r²SCAN ΔSCF on r²SCAN+rVV10 geometries run on bare RuAl(110) surface, surface Ru atom (bonded to 6 Al and 4 Ru, and to C of the adsorbate; 0.1 Å above the adsorbate-free surface's top heavy atom; one of 4 alike) beside intact adsorbed MgCp2, at a coverage of 1.00/nm² (remark: its lab check passed, but had no case like this; partly dissociated, with a bond stretched by over 18%; at best metastable, as a reacted form is lower) finished: binding energy offset of the ruthenium 3d5/2 photoemission peak from the substrate's own peak = -0.05 eV, Ru 3d5/2 BE shift from the substrate line (initial-state part only) = 0.04 eV, core-hole screening contribution to the Ru 3d5/2 BE shift relative to the substrate signal = -0.09 eV
RPBE ΔSCF on r²SCAN+rVV10 geometries run on bare W(110), Ru atom (bonded to 4 C, and to 4 W of the surface) of intact adsorbed (benzene)(1,3-cyclohexadiene)ruthenium, coverage 0.88 per nm² (remark: not checked against measurements; partly dissociated, with a bond stretched by over 18%; less sure for a transition metal in a compound) finished: core-level Ru 3d5/2 binding-energy shift (relative to Ru bonded to 10 C in gaseous Ru(C6H6)(chd), after adding the adsorbate-free surface's work function) = -1.06 eV
HSE06 ΔSCF on r²SCAN+rVV10 geometries run on bare InP(110), Ru atom (bonded to 4 O) of intact adsorbed RuO4, coverage 0.68 per nm² (remark: not checked against measurements; partly dissociated, with a bond stretched by over 18%; at best metastable, as a reacted form is lower; less sure, as electrons probably drifted into a level that the hole pulls down; less sure for a transition metal in a compound) finished: Ru 3d5/2 BE shift from Ru with 4 bonded O neighbors in RuO4 vapor = -8.80 eV
PBEsol ΔSCF on r²SCAN+rVV10 geometries run on clean Ru(0001) surface, Ru atom (bonded to 5 C, and to 4 Ru of the surface) of intact adsorbed (benzene)(1,3-cyclohexadiene)ruthenium, at a coverage of 0.99/nm² (remark: not checked against measurements; partly dissociated, with a bond stretched by over 18%; less sure for a transition metal in a compound) finished: core-level Ru 3d5/2 binding-energy shift (relative to Ru bonded to 10 C in gaseous Ru(C6H6)(chd), after adding the adsorbate-free surface's work function) = -0.40 eV
PBEsol ΔSCF on r²SCAN+rVV10 geometries run on monoclinic HfO2 with a fluorinated (001) face carrying bridging fluorine at an areal density of 7.6 nm⁻², Ru atom (bonded to 10 C) of intact adsorbed Ru(EtCp)2, at a coverage of 0.95/nm² (remark: not checked against measurements; one of several forms of this termination; the surface is metastable, as it has a lower form; less sure for a transition metal in a compound) finished: core-level Ru 3d5/2 binding-energy shift (relative to Ru bonded to 10 C in gaseous Ru(EtCp)2) = -0.01 eV